{"formula": "adsorbate-free Y₂O₃(111) (bixbyite)", "case": "top Y atom (originally bonded to 5 O) carrying 2 tfac (the surface has 2 H on its O atoms; tfac = trifluoroacetylacetonate), A = 1.94 nm² per surface cell", "xc": "r2SCAN+rVV10", "remark": "a state may be metastable", "Bader charge of the Y atom [e]": 2.24, "total Bader charge on the ligands [e]": -1.81, "Y atom outward displacement [Å]": 0.08, "minimum Y-surface bond length [Å]": 2.15, "number of remaining Y–surface bonds": 5}